clean Ru(0001), reaction RuCp2 → C10H9Ru* + H* (by C-H scission; RuCp2 = bis(cyclopentadienyl)ruthenium) at a full inhibitor layer of trimethoxy(propyl)silane (bound by Si(nPr)(OMe)3 → SiC6H15O3* + ½ H2; 1.9 per nm²), less one molecule per cell,, simulation cell cross-section 1.57 nm² | r2SCAN+rVV10 | partial charge of the reacting Ru atom at the transition state from Bader analysis 0.09 e | partial charge of the reacting C atom at the transition state from Bader analysis -0.27 e | partial charge of the reacting H atom at the transition state from Bader analysis -0.05 e